Computed values

| formula | space group | system | method | remark | defect formation energy [eV] |
|---|---|---|---|---|---|
| GeSb2Se4 | R-3m | neutral Ge vacancy, 28-atom cell, from the pure elements | PET-OMat-S (machine-learned potential) | - | 0.47 |
| FeOCl-type TiNBr | - | neutral H interstitial defect, 24-atom supercell, referenced to the pure elements | vdW-DF-cx | doubtful: it includes the strain energy of another functional's geometry | 0.37 |
| Hf6FeGa2 | P-62m | neutral Fe-on-Hf antisite (13-fold site), 27-atom cell, from the pure elements | AM05 | doubtful: it includes the strain energy of another functional's geometry | 1.49 |
| ScNbS2Se2 | P3m1 | neutral antisite S on the Se sublattice (next to 3 Sc), 24-atom supercell, referenced to the pure elements | DFT (LDA) | doubtful: it includes the strain energy of another functional's geometry | -0.25 |
| TiZr2N3 | P-3m1 | neutral N monovacancy (next to 6 Zr), 24-atom supercell, referenced to the pure elements | optB88-vdW | doubtful: it includes the strain energy of another functional's geometry | 3.76 |
| ZnIn2Se4 | I-4 | neutral In-on-Zn antisite, 35-atom cell, from the pure elements | DFT (PBEsol) | doubtful: the cell, or its vacuum, may be too small for this result | 1.10 |
| CaPbB4C4 | I422 | neutral Pb-on-Ca antisite, 40-atom cell, from the pure elements | DFT (PBE) | - | 3.60 |
| ordered CuIn0.5Ga0.5O2 | P-3m1 | neutral H interstitial defect, 32-atom supercell, referenced to the pure elements | DFT (PBEsol) | - | 0.59 |
| Mo2SSe3 | P3m1 | neutral Mo vacancy (next to 3 S and 3 Se), 24-atom cell, from the pure elements | DFT (LDA) | doubtful: it includes the strain energy of another functional's geometry | 5.91 |
| PtPd2 | P-3m1 | neutral Pd monovacancy (next to 6 Pd and 6 Pt), in the palladium-rich limit, using a cell of 24 atoms | PET-MAD-S 1.6 (machine-learned potential) | - | 1.08 |
| Sb3GaSe4Te2 | - | neutral Sb monovacancy (site 2 of 3) in a sheet, 20-atom supercell, referenced to the pure elements | DFT (r2SCAN) | - | 1.08 |
| CaF2 | I4/mmm | neutral Ca monovacancy, in-plane strain: +1% biaxial, plane: (001), cell size: 24 atoms, μ_Ca at the Ca-rich limit | DFT (PBE) | - | 13.49 |
| Zr2NbMoN4 | Pmm2 | neutral Zr monovacancy (site 2 of 2), 32-atom supercell, referenced to the pure elements | DFT (LDA) | - | 4.22 |
| In3Te4 | Fd-3m | neutral C interstitial defect, in the indium-rich limit, using a cell of 28 atoms | DFT (PBE) | doubtful: it includes the strain energy of another functional's geometry | 3.02 |
| BiSbS3 | - | neutral antisite Sb on the S sublattice (next to 1 Bi and 2 Sb) in a sheet, 20-atom supercell, referenced to the pure elements | DFT (PBE) | - | 1.34 |
| ZrS2 | P2_1/c | neutral Cu interstitial defect, in the sulfur-rich limit, using a cell of 24 atoms | DFT (PBE) | doubtful: it includes the strain energy of another functional's geometry | 0.49 |